DFT results

formula  symmetry  system  functional  remark  result
BaLaCuO2(BO3)  P4bm  -  DFT-r2SCAN  -  largest altermagnetic splitting between spin-up and spin-down bands 0.04 eV; mean altermagnetic band splitting 0.011 eV; energy by which the lowest altermagnetic ordering is favored over its best non-AM competitor 0.0 meV per magnetic atom
orthorhombic VOCl  No. 59  -  DFT-HSE06  -  HSE06 band gap reduction on ferromagnetic spin alignment 0.60 eV; Eg (HSE06, FM) 2.43 eV
monoclinic Sm2Ta2O7Cl2  No. 12  -  DFT-HSE06  4f levels left out  calculated band gap Eg 4.81 eV
rhombohedral NaAu3Tl2As2  No. 160  without spin polarization  r2SCAN+rVV10  -  theoretical density 10.15 g cm⁻³; atomisation energy per atom 3.09 eV per atom
orthorhombic WCoB2  No. 62  -  DFT-r2SCAN  -  theoretical density 12.20 g cm⁻³; E_hull (compound itself excluded from the hull) 77 meV/atom; atomisation energy per atom 6.56 eV per atom; density of states at the Fermi energy 0.49 per eV per atom
orthorhombic Ti2Ni  No. 70  -  DFT-PBE  -  bulk modulus B0 139 GPa
orthorhombic Sr2CrRuO6  No. 36  transition: Curie  r2SCAN linear response  -  mean-field Curie temperature from linear-response theory 1054 K; linear-response Curie–Weiss temperature ΘCW -1070 K; linear-response magnon bandwidth W 236 meV
tetragonal LaMn2Ge2  No. 139  -  PBEsol+DMFT at 600 K with a fixed double counting  -  DMFT magnetic-ion character of the band-edge states (lesser of the two edge values, 0 if there is no gap or a broad band defines it) 0.0 %; average long-lived magnetic moment of the Mn atoms from DMFT 3.3 Bohr magnetons
orthorhombic Ba2La2Mn4O11  No. 65  -  r2SCAN+U  -  largest site-resolved magnetic moment 3.31 Bohr magnetons; μ_0M_s 0.00 T; ferromagnetic stabilization energy relative to the lowest competing magnetic order -9 meV per magnetic atom
trigonal Cu2TiCl6  No. 147  -  DFT-r2SCAN  -  total magnetic moment per atom 0.00 μB per atom
CaH(NH2)  Pmmn  -  DFT-r2SCAN  -  total magnetic moment per atom 0.00 μB per atom
monoclinic Eu2ZnH4Br2  No. 15  -  DFT-r2SCAN  -  theoretical density 5.54 g cm⁻³; E_hull (compound itself excluded from the hull) 36 meV/atom; atomisation energy per atom 2.99 eV per atom